Computed values

vacuum-separated ZrO2 (101) slab containing 5 cation planes and constructed from the tetragonal structure (space group P42/nmc), indexing cell 3.6 Å × 3.6 Å × 5.2 Å, NH3 uptake of 3 per 45 Å² per side / r2SCAN+rVV10 (remark: not checked against measurements; it may have no barrier to the lower form; only metastable) / effective coordination number in cation layer 1 (counted from the surface, mean of both faces) 6.3 / effective coordination number in cation layer 2 (counted from the surface, mean of both faces) 6.4 / effective coordination number in cation layer 3 (counted from the surface, mean of both faces) 6.4
a free-standing (011) film of 8 cation layers cut from monoclinic (P21/c) Hf0.5Zr0.5O2, Hf and Zr in alternate planes, with 1 × (O replaced by 2 F) on each face per 38 Å² cell / r2SCAN+rVV10 (remark: not checked against measurements) / effective coordination number in cation layer 1 (counted from the face with the higher vacuum level) 5.7 / effective coordination number in cation layer 2 (counted from the face with the higher vacuum level) 6.7 / effective coordination number in cation layer 3 (counted from the face with the higher vacuum level) 6.8 / effective coordination number in cation layer 4 (counted from the face with the higher vacuum level) 6.7 / effective coordination number in cation layer 5 (counted from the face with the higher vacuum level) 6.7 / effective coordination number in cation layer 6 (counted from the face with the higher vacuum level) 6.8
vacuum-separated HfO2 (110) slab containing 6 cation planes and constructed from the tetragonal structure (space group P42/nmc), hkl in the 3.6 × 3.6 × 5.2 Å cell setting, NH-for-O substitution at 1 per 26 Å² on each face / r2SCAN+rVV10 (remark: not checked against measurements; the film left that phase as it relaxed, and what it became depends on the search) / effective coordination number in cation layer 1 (counted from the surface, mean of both faces) 4.9 / effective coordination number in cation layer 2 (counted from the surface, mean of both faces) 6.3 / effective coordination number in cation layer 3 (counted from the surface, mean of both faces) 6.6